HfSi (space group Cmmm) by r2SCAN (remark: doubtful) => mean density of states in a window of roughly ±0.2 eV centred on E_F 0.369 states/eV per atom